DFT results

crystal	symmetry	case	functional	remark	result
Ir7NiSn3Ge	Cm, monoclinic	-	HSEsol	-	calculated band gap 0.00 eV
Hg7SeTe6	Cm	neutral Hg vacancy (site 3 of 7), 42-atom cell, from the pure elements	vdW-DF3-opt2	doubtful: it includes the strain energy of another functional's geometry	E_f 1.11 eV
B1 lead telluride	-	tin atom occupying a tellurium lattice site (SnTe), 1 in 16	r2SCAN	doubtful	total spin moment ms of the cell 0.250 Bohr magnetons; largest atomic spin magnetic moment 0.082 Bohr magnetons
LaYPd6	P4/mmm	neutral Pd vacancy (next to 8 Pd and 4 Y), 32-atom cell	PBEsol	-	mean density of states in a window of roughly ±0.4 eV centred on EF 0.408 states/eV per atom
Ca3ZnAl3Ge2	P-62m	(10-10) surface, 6.0 Å film	r²SCAN+SOC	-	mean density of states in a window of roughly ±0.2 eV centred on EF 0.824 states/eV per atom
RbLiCl2	Cmcm, orthorhombic	-	HSE06	-	calculated band gap 6.52 eV
In3Ga2Al3P8	Pm, monoclinic	-	DD-PBE0	-	calculated largest energy gap near the Fermi level 1.937 eV; calculated E_LUMO − E_HOMO 1.937 eV
MgPb2Sn2Se5	Imm2, orthorhombic	neutral vacant tin site (VSn) (site 2 of 2), 30-atom cell, from the pure elements	HSE06	doubtful: it includes the strain energy of another functional's geometry	E_f 0.97 eV